DFT results

- a-In–Ga–Zn–O with cation ratio In:Ga:Zn = 4:1:1, In atom (bonded to 5 O; 3.87 Å from the defect) (the lower in coupling of 2 such) at an O vacancy (charge 0; the missing O was bonded to 1 In and 2 Ga; nearest metals Ga at 1.4 Å, In at 1.9 Å, Ga at 2.0 Å, In at 3.5 Å and In at 3.6 Å): LAK on r2SCAN geometries (remark: such values missed their lab check, which had only other elements; a learned potential made the glass) quadrupole coupling C_Q of ¹¹⁵In -156 MHz
- low-density amorphous InGaZnO$_{4}$ (5.53 g/cm³), In atom (bonded to 5 O at 2.04 to 2.30 Å), defect-free, quenched sample 5: LAK on r2SCAN geometries (remark: such values missed their lab check, which had only other elements; a learned potential made the glass) quadrupole coupling C_Q of ¹¹⁵In 176 MHz